Simulation summary

| compound | symmetry | functional | E_f [eV/atom] |
|---|---|---|---|
| DyRhBi | F-43m, #216 | r2SCAN | -0.86 |